Calculated properties

Cs5CoSO2 in P4/mmm
functional: PBEsol
remark: without LO-TO splitting
highest Γ-point phonon frequency: 740 cm⁻¹

CsNa2As in R-3m
functional: PBEsol
remark: without LO-TO splitting
highest Γ-point phonon frequency: 197 cm⁻¹

Cu2IrAl3 in P4/mmm
functional: SevenNet-l3i5 (machine-learned potential)
remark: without LO-TO splitting
highest Γ-point phonon frequency: 374 cm⁻¹

Hg7Cu in Fmmm
functional: PBEsol
remark: without LO-TO splitting
highest Γ-point phonon frequency: 140 cm⁻¹